Computed values

CsPdO6I (P312), neutral Cs(i), 27 atoms per supercell, pure elements as reference by WC (remark: doubtful) → energy of formation -2.02 eV